Relaxed structures from a DFT study of an N dangling bond (backed by two Al and one Ga) near the interface of Si3N4 on the polar faces of Al0.25Ga0.75N

They can include metastable forms and reference structures, such as a clean host or a free molecule. Learned potentials proposed many of the starting structures, and made any amorphous part.

A reaction's end (Al20Ga55H21N146Si50), relaxed in r2SCAN:
292
Lattice="11.4786 0 0 -0.4415 11.4701 0 -0.3003 -0.2072 23.7841" pbc="T T T"
H 7.273 10.321 0.015
N 10.196 1.202 0.471
N 0.042 6.632 0.537
N 9.174 4.409 0.677
N 6.989 1.982 0.778
N 3.831 2.716 0.832
N 0.749 3.523 0.835
N 6.089 5.028 0.764
N 2.125 8.899 0.834
N 10.563 9.682 0.814
N 4.303 11.081 0.774
N 1.635 0.418 0.94
N 3.101 5.807 0.94
N 8.303 7.372 0.913
N 5.243 8.043 0.904
N 7.468 10.424 1
Ga 8.741 2.499 1.238
Ga 10.139 7.859 1.325
Al 9.25 10.969 1.307
Ga 6.536 0.279 1.419
Ga 3.358 0.895 1.433
Al 0.404 1.68 1.35
Ga 5.687 3.19 1.393
Ga 10.951 4.874 1.396
Ga 7.834 5.573 1.441
Al 4.763 6.27 1.445
Ga 1.791 7.05 1.369
Al 0.839 10.189 1.407
Ga 2.578 4.099 1.452
Ga 6.986 8.634 1.536
Ga 3.901 9.332 1.49
N 8.789 2.516 3.247
N 9.227 10.938 3.226
N 0.357 1.756 3.266
N 10.964 4.846 3.307
N 10.102 7.843 3.286
N 0.86 10.077 3.317
N 6.526 0.207 3.366
N 3.49 0.955 3.379
N 5.661 3.322 3.351
N 2.575 4.057 3.4
N 7.824 5.548 3.364
N 4.824 6.33 3.367
N 1.735 7.113 3.366
N 6.947 8.614 3.444
N 3.896 9.321 3.415
Ga 1.683 0.446 3.915
Ga 10.097 1.242 3.937
Ga 6.997 2.014 3.926
Ga 9.201 4.287 3.947
Al 3.041 5.83 3.92
Ga 10.547 9.65 3.924
Ga 3.902 2.755 3.983
Ga 0.804 3.518 3.961
Al 6.087 5.057 3.969
Ga -0.033 6.61 3.986
Ga 8.332 7.344 3.971
Al 5.215 8.079 4.009
Al 2.136 8.857 3.991
Ga 7.455 10.435 3.963
Ga 4.343 11.144 4.029
N 2.998 5.844 5.846
N 1.693 0.461 5.888
N 10.097 1.228 5.889
N 6.987 1.958 5.897
N 3.895 2.751 5.926
N 0.774 3.544 5.916
N 9.252 4.3 5.897
N 6.106 5.043 5.854
N -0.031 6.559 5.938
N 8.335 7.36 5.907
N 5.191 8.13 5.888
N 2.163 8.853 5.893
N 10.536 9.652 5.876
N 7.422 10.456 5.915
N 4.369 11.129 5.98
Al 6.547 0.213 6.527
Ga 8.761 2.499 6.509
Ga 5.669 3.259 6.53
Ga 2.569 4.051 6.52
Al 10.982 4.802 6.519
Ga 7.873 5.558 6.493
Ga 4.774 6.32 6.514
Al 1.721 7.096 6.488
Ga 10.113 7.874 6.528
Ga 6.976 8.644 6.5
Al 3.893 9.366 6.52
Ga 0.831 10.145 6.546
Ga 9.211 10.916 6.538
Ga 3.453 0.964 6.559
Ga 0.384 1.738 6.555
N 6.536 0.215 8.431
N 10.992 4.79 8.415
N 7.827 5.553 8.429
N 1.726 7.096 8.378
N 6.945 8.625 8.444
N 3.922 9.329 8.41
N 3.422 1.001 8.522
N 0.417 1.7 8.526
N 8.757 2.502 8.451
N 5.631 3.284 8.488
N 2.611 4.006 8.481
N 4.827 6.315 8.473
N 10.106 7.911 8.47
N 0.846 10.191 8.519
N 9.212 10.914 8.49
Ga 9.199 4.312 9.026
Al 6.107 5.032 9.048
Ga -0.039 6.603 9.024
Ga 8.315 7.359 9.012
Al 5.222 8.09 9.027
Ga 10.087 1.235 9.107
Ga 6.98 1.998 9.089
Al 3.898 2.756 9.1
Ga 0.842 3.517 9.13
Ga 3.021 5.814 9.088
Ga 2.154 8.857 9.11
Ga 7.428 10.408 9.081
Ga 4.309 11.134 9.062
Al 1.718 0.453 9.167
Ga 10.559 9.693 9.187
N 9.194 4.313 10.949
N 6.128 5.001 10.941
N -0.017 6.642 10.947
N 8.343 7.381 10.92
N 5.21 8.087 10.913
N 3.902 2.765 11
N 2.964 5.841 11.035
N 7.43 10.411 11.043
N 4.262 11.049 11.003
N 1.687 0.454 11.092
N 10.068 1.296 11.052
N 7.039 1.98 11.061
N 0.818 3.495 11.13
N 2.179 8.806 11.078
N 10.558 9.755 11.206
Ga 10.966 4.867 11.524
Ga 6.464 0.167 11.588
Al 8.786 2.579 11.577
Ga 5.669 3.229 11.628
Ga 7.86 5.62 11.58
Ga 4.783 6.273 11.554
Ga 10.098 7.901 11.6
Ga 6.983 8.596 11.56
Al 3.928 9.268 11.604
Ga 3.476 0.969 11.709
Al 0.351 1.707 11.653
Al 1.669 7.071 11.674
Ga 2.603 4.058 11.781
Ga 9.13 11.025 11.754
Ga 0.943 10.117 11.867
H 0.228 1.509 13.231
H 3.723 1.125 13.287
N 6.092 0.008 13.419
N 8.941 2.946 13.384
N 6.978 8.284 13.448
N 10.791 5.202 13.451
N 8.072 5.771 13.496
N 5.005 6.111 13.452
N 1.392 7.152 13.546
N 9.99 7.819 13.493
N 4.056 8.694 13.554
N 5.574 3.143 13.724
N 2.951 4.277 13.655
N 9.02 -0.003 13.801
N 1.572 9.832 13.813
H 6.547 3.393 13.939
H -0.018 4.535 13.87
Si 9.146 4.566 13.933
H 4.259 9.629 13.948
Si 8.393 7.417 14.004
Si 5.487 7.62 14.041
Si -0.215 6.842 14.114
Si 4.554 4.657 14.21
H 0.442 2.651 14.292
Si 2.381 8.344 14.314
Si 5.602 1.343 14.445
H 9.319 10.972 14.352
Si 6.955 11.183 14.482
Si 8.837 1.722 14.564
N 0.549 3.39 15.001
N 7.258 1.385 15.143
Si 2.171 3.899 15.117
Si 0.893 10.605 15.107
N 1.522 0.807 15.375
N 10.667 10.649 15.53
N 9.2 4.321 15.601
N 3.368 2.74 15.706
N 8.462 7.858 15.712
N 4.656 0.465 15.768
N 10.092 1.837 15.768
N 5.686 7.656 15.753
N 6.586 10.178 15.787
N 4.707 4.838 15.942
N -0.385 6.793 15.867
Si 10.614 3.459 16.026
N 2.804 8.047 16.005
Si -0.103 0.809 16.134
Si 3.02 1.179 16.141
H 9.039 5.114 16.208
N 1.948 5.255 16.244
Si 7.033 8.589 16.294
Si 9.803 7.585 16.748
Si 4.368 7.93 16.746
N 1.281 10.023 16.749
Si 4.537 3.347 16.837
Si 5.266 10.865 16.776
H 6.423 2.069 16.924
Si 0.498 5.753 17.003
Si 3.441 5.396 17.051
Si -0.37 10.199 17.15
N 4.242 9.577 17.385
N 11.072 4.21 17.467
Si 2.506 9.166 17.451
N 5.696 2.369 17.58
H 6.809 6.046 17.691
N 2.592 1.353 17.79
N 10.296 8.917 17.793
N -0.148 0.317 17.86
N 9.397 6.435 17.941
N 6.852 0.123 18.031
N 4.052 6.703 17.951
N 7.081 8.768 18.008
N 3.491 4.006 18.052
H 2.032 0.617 18.194
N 0.605 6.747 18.441
H 8.747 2.138 18.494
Si 7.926 5.993 18.648
Si 7.369 10.361 18.735
Si 2.667 2.735 18.791
Si 10.06 3.887 18.906
Si 5.916 1.28 19.008
N 9.64 2.206 18.977
N 8.353 4.429 19.196
Si 10.566 6.512 19.224
N 2.105 8.85 19.189
Si 10.359 0.685 19.275
N 8.976 10.672 19.361
Si 10.108 9.297 19.496
Si 6.499 8.126 19.572
Si 4.271 6.28 19.674
N 4.976 -0.059 19.81
N 1.292 3.028 19.82
Si 1.603 7.269 19.793
N 10.926 4.979 19.932
N 3.804 2.308 19.982
N 5.423 4.906 20.017
N 2.562 5.861 20.129
N 7.497 6.864 20.101
N 4.891 7.925 20.125
N 6.396 2.48 20.23
N 9.899 7.771 20.171
N 6.637 9.756 20.173
Si 7.108 4.047 20.293
N 2.139 0.321 20.364
Si 1.715 10.065 20.434
Si 1.122 4.655 20.468
N -0.03 9.89 20.452
Si 3.771 0.746 20.65
Si 4.891 3.374 20.61
Si 4.779 9.739 20.656
Si 1.123 1.598 20.907
N 10.984 0.937 20.997
H -0.391 10.703 20.968
Si 8.694 7.376 21.323
N 0.705 7.371 21.416
H 0.163 8.235 21.374
N 3.136 9.879 21.53
Si 7.258 10.097 21.772
N 8.364 0.286 22.013
N 7.346 4.324 22.033
N 0.773 4.831 22.182
N 9.545 6.032 22.216
N 8.206 8.75 22.175
H 7.559 0.833 22.343
N 4.069 0.944 22.329
N 4.506 3.651 22.267
N 5.529 10.15 22.261
Si 9.804 1.259 22.372
N 1.665 2.298 22.394
N 10.105 3.038 22.376
H 5.469 6.145 22.393
Si -0.163 6.244 22.5
Si 8.956 4.407 22.687
Si 5.762 4.754 22.795
Si 4.047 10.83 22.808
Si 3.42 2.416 22.895
Si 0.368 3.352 22.896
H 1.9 8.672 23.596
H 10.211 9.452 23.574
H 7.945 7.322 23.686
H 4.972 7.894 23.667

A reaction's end (Al20Ga55H21N146Si50), relaxed in r2SCAN:
292
Lattice="11.4786 0 0 -0.4415 11.4701 0 -0.3003 -0.2072 23.7841" pbc="T T T"
H 7.213 10.307 0.005
N 10.195 1.211 0.463
N 0.046 6.618 0.539
N 9.175 4.408 0.683
N 6.994 1.972 0.769
N 3.834 2.709 0.836
N 0.753 3.522 0.839
N 6.092 5.019 0.773
N 2.119 8.893 0.831
N 10.538 9.67 0.799
N 4.304 11.075 0.772
N 1.631 0.412 0.933
N 3.102 5.8 0.94
N 8.302 7.352 0.923
N 5.237 8.037 0.909
N 7.469 10.41 0.978
Ga 8.746 2.486 1.247
Al 0.404 1.671 1.35
Ga 10.161 7.921 1.315
Al 0.758 10.166 1.347
Al 9.295 10.914 1.283
Ga 6.545 0.269 1.427
Ga 3.345 0.881 1.439
Ga 5.69 3.176 1.401
Ga 10.955 4.879 1.404
Ga 1.791 7.05 1.374
Ga 2.581 4.095 1.461
Ga 7.838 5.56 1.469
Al 4.76 6.264 1.455
Ga 6.985 8.623 1.54
Ga 3.882 9.326 1.491
N 8.785 2.514 3.25
N 9.205 10.944 3.228
N 0.352 1.75 3.265
N 10.963 4.838 3.313
N 10.093 7.821 3.299
N 0.864 10.075 3.308
N 6.522 0.202 3.367
N 3.488 0.95 3.381
N 5.66 3.314 3.355
N 2.574 4.052 3.405
N 7.82 5.537 3.382
N 4.821 6.322 3.373
N 1.733 7.106 3.369
N 6.946 8.606 3.445
N 3.895 9.315 3.415
Ga 1.676 0.428 3.903
Ga 10.091 1.232 3.934
Ga 6.996 2.007 3.932
Al 3.037 5.826 3.925
Ga 10.543 9.646 3.882
Ga 3.898 2.746 3.985
Ga 0.801 3.509 3.962
Ga 9.203 4.28 3.954
Al 6.082 5.049 3.978
Ga -0.04 6.606 3.989
Ga 8.334 7.338 3.977
Al 5.213 8.075 4.009
Al 2.127 8.858 3.984
Ga 7.456 10.431 3.964
Ga 4.338 11.138 4.028
N 1.69 0.458 5.885
N 10.094 1.226 5.891
N 6.985 1.953 5.902
N 3.893 2.746 5.929
N 0.772 3.54 5.919
N 9.25 4.295 5.904
N 6.102 5.037 5.862
N 2.996 5.84 5.85
N -0.032 6.553 5.943
N 8.329 7.355 5.915
N 5.188 8.126 5.89
N 2.161 8.848 5.892
N 10.531 9.649 5.861
N 7.416 10.451 5.919
N 4.366 11.125 5.981
Al 6.544 0.208 6.527
Ga 8.76 2.494 6.511
Ga 5.666 3.253 6.533
Ga 2.566 4.047 6.519
Al 10.981 4.799 6.52
Ga 7.871 5.554 6.495
Ga 4.771 6.317 6.515
Al 1.717 7.093 6.487
Ga 10.111 7.875 6.518
Ga 6.973 8.64 6.501
Al 3.888 9.362 6.517
Ga 0.823 10.141 6.532
Ga 9.211 10.909 6.528
Ga 3.447 0.958 6.556
Ga 0.382 1.732 6.551
N 6.534 0.213 8.433
N 10.99 4.788 8.418
N 7.824 5.55 8.433
N 1.724 7.094 8.379
N 6.942 8.623 8.447
N 3.92 9.327 8.41
N 3.42 0.999 8.523
N 0.416 1.698 8.527
N 8.755 2.499 8.455
N 5.629 3.281 8.492
N 2.609 4.004 8.483
N 4.825 6.313 8.476
N 10.104 7.909 8.467
N 0.844 10.19 8.515
N 9.21 10.912 8.487
Ga 9.197 4.309 9.025
Al 6.105 5.03 9.047
Ga -0.042 6.602 9.02
Ga 8.314 7.358 9.008
Al 5.219 8.089 9.025
Ga 10.086 1.232 9.103
Ga 6.979 1.995 9.089
Al 3.896 2.753 9.098
Ga 0.84 3.514 9.128
Ga 3.018 5.813 9.085
Ga 2.15 8.857 9.104
Ga 7.427 10.406 9.076
Ga 4.306 11.132 9.059
Al 1.716 0.451 9.163
Ga 10.557 9.691 9.178
N 6.126 5.001 10.942
N -0.019 6.643 10.946
N 8.341 7.381 10.92
N 5.209 8.087 10.914
N 3.9 2.763 11.001
N 9.192 4.312 10.951
N 2.963 5.841 11.036
N 7.43 10.41 11.041
N 4.261 11.049 11.003
N 1.687 0.455 11.095
N 10.068 1.295 11.052
N 7.037 1.979 11.063
N 0.816 3.495 11.131
N 2.177 8.806 11.077
N 10.557 9.754 11.204
Ga 10.965 4.867 11.52
Ga 6.464 0.165 11.584
Al 8.784 2.578 11.575
Ga 5.668 3.229 11.623
Ga 7.859 5.62 11.576
Ga 4.781 6.273 11.55
Ga 10.096 7.901 11.595
Ga 6.982 8.596 11.556
Al 3.925 9.267 11.6
Ga 3.477 0.968 11.706
Al 0.35 1.707 11.651
Al 1.668 7.071 11.67
Ga 9.13 11.024 11.745
Ga 2.602 4.058 11.777
Ga 0.94 10.117 11.859
H 0.226 1.515 13.231
H 3.746 1.131 13.289
N 6.091 0.004 13.418
N 8.938 2.947 13.384
N 6.976 8.287 13.449
N 10.79 5.204 13.45
N 8.07 5.774 13.495
N 5.004 6.113 13.451
N 1.392 7.153 13.546
N 9.989 7.822 13.492
N 4.054 8.695 13.554
N 5.573 3.144 13.722
N 2.951 4.276 13.654
N 9.018 0.001 13.802
N 1.572 9.835 13.813
H 6.547 3.392 13.938
H -0.018 4.539 13.867
Si 9.144 4.568 13.93
H 4.259 9.631 13.943
Si 8.392 7.418 13.999
Si 5.485 7.622 14.037
Si -0.217 6.845 14.109
Si 4.555 4.658 14.205
H 0.439 2.657 14.29
Si 2.38 8.347 14.311
H 9.318 10.975 14.349
Si 5.594 1.342 14.434
Si 6.954 11.187 14.48
Si 8.832 1.724 14.562
N 0.549 3.392 15.004
N 7.252 1.387 15.14
Si 2.172 3.9 15.114
Si 0.894 10.61 15.103
N 1.523 0.812 15.373
N 10.668 10.656 15.528
N 9.198 4.327 15.6
N 3.369 2.742 15.708
N 8.461 7.86 15.712
N 4.653 0.465 15.768
N 10.088 1.843 15.77
N 5.685 7.659 15.752
N 6.588 10.183 15.79
N 4.711 4.84 15.94
N -0.386 6.797 15.866
Si 10.612 3.465 16.024
N 2.802 8.052 16.005
Si -0.104 0.817 16.129
Si 3.02 1.181 16.141
H 9.041 5.125 16.2
N 1.952 5.257 16.242
Si 7.031 8.593 16.287
Si 9.803 7.591 16.743
Si 4.366 7.934 16.743
N 1.282 10.031 16.749
Si 4.54 3.35 16.834
Si 5.264 10.869 16.773
H 6.423 2.067 16.917
Si 3.446 5.398 17.047
Si 0.504 5.759 16.997
Si -0.368 10.209 17.146
Si 2.506 9.171 17.448
N 4.244 9.579 17.386
N 11.07 4.22 17.466
N 5.7 2.371 17.576
H 6.795 6.073 17.725
N 2.59 1.357 17.789
N 10.296 8.926 17.788
N -0.151 0.324 17.859
N 9.394 6.449 17.947
N 4.056 6.706 17.949
N 6.852 0.124 18.034
N 7.085 8.772 18.007
N 3.496 4.012 18.052
H 2.023 0.626 18.191
N 0.615 6.756 18.435
H 8.764 2.144 18.468
Si 7.929 6.002 18.659
Si 7.379 10.368 18.727
Si 2.671 2.739 18.788
Si 10.066 3.895 18.907
Si 5.913 1.287 19.005
N 9.641 2.216 18.98
N 8.357 4.444 19.207
Si 10.583 6.516 19.214
N 2.11 8.857 19.189
Si 10.366 0.697 19.28
N 8.979 10.68 19.369
Si 10.12 9.311 19.485
Si 6.491 8.14 19.559
Si 4.271 6.277 19.669
N 4.977 -0.063 19.808
N 1.3 3.035 19.821
Si 1.609 7.277 19.797
N 10.933 4.987 19.931
N 3.821 2.308 19.968
N 5.43 4.913 20.018
N 2.566 5.866 20.128
N 7.496 6.89 20.123
N 4.891 7.933 20.12
N 6.401 2.481 20.23
N 9.917 7.78 20.164
N 6.657 9.755 20.176
Si 7.115 4.042 20.302
N 2.143 0.328 20.365
N -0.027 9.899 20.441
Si 1.715 10.073 20.433
Si 1.128 4.659 20.472
Si 3.775 0.752 20.647
Si 4.895 3.38 20.612
Si 4.757 9.74 20.65
Si 1.127 1.605 20.912
N 10.986 0.948 20.999
H -0.392 10.694 20.983
Si 8.729 7.327 21.28
N 0.715 7.378 21.417
H 0.188 8.252 21.398
N 3.134 9.879 21.531
Si 7.21 10.208 21.746
N 8.353 0.331 22.02
N 7.353 4.328 22.037
N 8.25 8.818 22.131
N 0.779 4.839 22.181
N 9.548 6.049 22.217
N 5.522 10.167 22.247
N 4.073 0.949 22.324
N 4.509 3.652 22.267
H 7.578 0.868 22.435
Si 9.824 1.275 22.394
N 1.673 2.308 22.392
N 10.116 3.055 22.374
H 5.481 6.14 22.4
Si -0.139 6.258 22.522
Si 8.959 4.404 22.703
Si 5.766 4.749 22.81
Si 4.032 10.837 22.817
Si 3.423 2.417 22.904
Si 0.379 3.362 22.905
H 8.95 9.035 22.857
H 1.891 8.653 23.594
H 7.921 7.184 23.695
H 4.955 7.876 23.672

A reaction's end (Al20Ga55H21N146Si50), relaxed in HSE06:
292
Lattice="11.4786 0 0 -0.4415 11.4701 0 -0.3003 -0.2072 23.7841" pbc="T T T"
H 7.297 10.317 0.018
N 10.198 1.203 0.471
N 0.039 6.633 0.531
N 9.174 4.41 0.675
N 6.992 1.981 0.798
N 3.832 2.716 0.829
N 0.751 3.524 0.833
N 6.09 5.028 0.762
N 2.123 8.902 0.844
N 10.563 9.683 0.826
N 4.305 11.077 0.767
N 8.306 7.374 0.917
N 5.244 8.043 0.913
N 1.636 0.417 0.955
N 3.1 5.808 0.96
N 7.471 10.422 1.005
Ga 8.744 2.499 1.241
Ga 10.14 7.859 1.332
Al 9.252 10.972 1.318
Ga 6.538 0.275 1.42
Ga 3.363 0.895 1.432
Al 0.405 1.68 1.353
Ga 5.687 3.192 1.394
Ga 10.952 4.874 1.391
Ga 7.834 5.575 1.439
Ga 1.788 7.052 1.372
Al 0.839 10.191 1.422
Ga 2.579 4.096 1.455
Al 4.764 6.269 1.452
Ga 6.988 8.632 1.543
Ga 3.901 9.331 1.493
N 9.227 10.938 3.235
N 0.358 1.757 3.27
N 8.792 2.516 3.25
N 10.964 4.848 3.304
N 10.102 7.842 3.292
N 0.861 10.077 3.329
N 6.527 0.205 3.368
N 3.494 0.956 3.38
N 5.662 3.322 3.353
N 2.575 4.055 3.402
N 7.826 5.548 3.363
N 4.827 6.329 3.372
N 1.732 7.113 3.369
N 3.897 9.322 3.418
N 6.948 8.614 3.45
Ga 1.687 0.448 3.913
Ga 10.098 1.243 3.939
Ga 6.998 2.014 3.924
Ga 9.203 4.287 3.947
Al 3.041 5.83 3.917
Ga 10.546 9.648 3.93
Ga 3.903 2.756 3.985
Ga 0.803 3.522 3.962
Al 6.088 5.056 3.972
Ga -0.033 6.608 3.99
Ga 8.331 7.342 3.976
Al 5.215 8.079 4.012
Al 2.139 8.854 3.995
Ga 7.453 10.435 3.968
Ga 4.345 11.144 4.032
N 2.999 5.843 5.845
N 1.694 0.461 5.888
N 10.097 1.227 5.892
N 6.988 1.958 5.897
N 3.895 2.75 5.927
N 0.774 3.544 5.917
N 9.252 4.3 5.898
N 6.107 5.042 5.857
N -0.032 6.558 5.94
N 8.335 7.36 5.912
N 5.192 8.129 5.892
N 2.164 8.852 5.897
N 10.535 9.65 5.88
N 7.423 10.455 5.919
N 4.368 11.129 5.983
Al 6.548 0.213 6.529
Ga 8.761 2.498 6.51
Ga 5.668 3.258 6.53
Ga 2.569 4.051 6.519
Al 10.983 4.801 6.521
Ga 7.873 5.557 6.495
Ga 4.773 6.319 6.512
Al 1.722 7.093 6.488
Ga 10.113 7.873 6.532
Ga 6.976 8.644 6.503
Al 3.895 9.364 6.521
Ga 0.832 10.146 6.545
Ga 9.211 10.916 6.541
Ga 3.453 0.964 6.561
Ga 0.385 1.737 6.554
N 6.537 0.215 8.433
N 10.991 4.789 8.417
N 7.827 5.552 8.431
N 1.726 7.094 8.379
N 6.946 8.625 8.447
N 3.922 9.327 8.411
N 3.423 0.999 8.523
N 0.417 1.699 8.524
N 8.757 2.5 8.452
N 5.631 3.282 8.488
N 2.611 4.006 8.479
N 4.826 6.313 8.472
N 10.105 7.909 8.473
N 0.846 10.189 8.518
N 9.211 10.913 8.493
Ga 9.198 4.309 9.026
Al 6.106 5.031 9.049
Ga -0.039 6.601 9.023
Ga 8.313 7.357 9.014
Al 5.222 8.088 9.026
Ga 10.088 1.234 9.106
Ga 6.98 1.997 9.089
Al 3.897 2.757 9.1
Ga 0.843 3.514 9.128
Ga 3.021 5.813 9.088
Ga 2.154 8.855 9.106
Ga 7.426 10.407 9.083
Ga 4.311 11.132 9.062
Al 1.717 0.452 9.164
Ga 10.559 9.692 9.188
N 6.127 4.998 10.943
N -0.019 6.639 10.947
N 8.341 7.379 10.922
N 5.21 8.082 10.914
N 10.067 1.293 11.049
N 3.902 2.763 10.999
N 9.195 4.311 10.95
N 2.963 5.84 11.035
N 7.429 10.409 11.047
N 4.265 11.045 11.002
N 1.686 0.45 11.086
N 7.037 1.979 11.06
N 0.819 3.495 11.124
N 2.176 8.805 11.074
N 10.556 9.752 11.208
Ga 10.967 4.863 11.524
Ga 6.464 0.166 11.591
Al 0.353 1.707 11.643
Al 8.786 2.577 11.575
Ga 5.668 3.227 11.626
Ga 7.86 5.617 11.579
Ga 4.781 6.269 11.556
Ga 10.096 7.897 11.601
Ga 6.982 8.593 11.562
Al 3.925 9.262 11.598
Ga 3.474 0.964 11.701
Al 1.667 7.07 11.673
Ga 2.603 4.056 11.779
Ga 9.13 11.025 11.751
Ga 0.941 10.115 11.863
H 0.237 1.506 13.222
H 3.708 1.119 13.284
N 6.096 0.024 13.424
N 8.942 2.944 13.381
N 6.974 8.273 13.449
N 10.795 5.197 13.451
N 8.075 5.765 13.494
N 5.008 6.1 13.453
N 1.386 7.155 13.546
N 9.985 7.809 13.493
N 4.052 8.685 13.552
N 5.57 3.137 13.731
N 2.948 4.278 13.657
N 9.019 0.004 13.806
N 1.57 9.831 13.812
H 6.54 3.392 13.944
H -0.019 4.532 13.874
Si 9.152 4.563 13.927
H 4.259 9.617 13.942
Si 8.39 7.407 14.005
Si 5.484 7.611 14.039
Si -0.22 6.838 14.112
Si 4.548 4.65 14.214
H 0.451 2.649 14.305
Si 2.378 8.346 14.312
H 9.317 10.982 14.358
Si 5.61 1.353 14.454
Si 6.955 11.194 14.488
Si 8.842 1.726 14.565
N 0.554 3.389 15.007
N 7.263 1.39 15.15
Si 2.173 3.906 15.123
Si 0.897 10.605 15.108
N 1.528 0.806 15.379
N 10.673 10.654 15.529
N 9.204 4.316 15.594
N 3.368 2.746 15.706
N 8.458 7.853 15.712
N 4.66 0.478 15.769
N 10.101 1.839 15.764
N 5.683 7.657 15.751
N 6.585 10.182 15.786
N 4.697 4.839 15.946
N -0.392 6.789 15.864
Si 10.617 3.46 16.023
N 2.804 8.049 16.003
Si -0.096 0.811 16.134
Si 3.025 1.185 16.142
H 9.04 5.106 16.201
N 1.942 5.255 16.251
Si 7.03 8.591 16.288
Si 9.801 7.583 16.745
Si 4.368 7.934 16.744
N 1.28 10.023 16.746
Si 4.53 3.349 16.841
Si 5.267 10.87 16.775
H 6.411 2.061 16.925
Si 0.486 5.753 17.003
Si 3.434 5.399 17.054
Si -0.369 10.201 17.148
Si 2.506 9.164 17.443
N 4.238 9.581 17.374
N 11.065 4.217 17.465
N 5.685 2.365 17.579
H 6.808 6.054 17.696
N 2.589 1.362 17.787
N 10.295 8.917 17.785
N -0.147 0.317 17.858
N 9.399 6.433 17.941
N 4.048 6.708 17.949
N 6.839 0.126 18.03
N 7.076 8.773 18.003
N 3.493 4.012 18.059
H 2.027 0.627 18.188
N 0.6 6.75 18.436
H 8.743 2.147 18.524
Si 7.929 5.997 18.649
Si 7.363 10.365 18.728
Si 2.672 2.735 18.795
Si 10.06 3.895 18.904
Si 5.9 1.286 19.008
N 9.65 2.213 18.975
N 8.354 4.434 19.199
Si 10.566 6.517 19.225
N 2.107 8.849 19.181
Si 10.363 0.688 19.273
N 8.973 10.676 19.35
Si 10.104 9.301 19.484
Si 6.498 8.129 19.566
Si 4.27 6.284 19.669
N 4.978 -0.06 19.81
N 1.301 3.035 19.825
Si 1.6 7.269 19.783
N 10.931 4.983 19.93
N 3.815 2.298 19.977
N 5.421 4.911 20.027
N 2.56 5.866 20.124
N 7.495 6.866 20.099
N 4.892 7.93 20.117
N 6.395 2.49 20.223
N 9.894 7.779 20.167
N 6.637 9.758 20.168
Si 7.103 4.059 20.293
N 2.137 0.323 20.357
N -0.028 9.894 20.432
Si 1.717 10.067 20.42
Si 1.125 4.663 20.466
Si 4.893 3.372 20.611
Si 4.782 9.745 20.649
Si 3.77 0.736 20.652
Si 1.127 1.603 20.904
H -0.386 10.704 20.95
N 10.988 0.938 20.996
Si 8.689 7.377 21.317
H 0.146 8.223 21.345
N 0.693 7.365 21.396
N 3.139 9.892 21.515
Si 7.26 10.093 21.765
N 8.374 0.277 22.018
N 7.345 4.327 22.032
N 0.771 4.83 22.18
N 9.542 6.031 22.21
N 8.197 8.744 22.174
H 7.568 0.826 22.335
N 4.065 0.942 22.33
N 4.506 3.645 22.266
N 5.53 10.151 22.251
Si 9.811 1.256 22.374
N 1.666 2.299 22.393
N 10.106 3.035 22.381
H 5.459 6.14 22.392
Si -0.17 6.24 22.49
Si 8.956 4.407 22.686
Si 5.76 4.751 22.79
Si 4.051 10.83 22.802
Si 3.42 2.414 22.892
Si 0.366 3.351 22.893
H 1.891 8.683 23.608
H 10.214 9.458 23.588
H 7.952 7.331 23.692
H 4.975 7.887 23.678
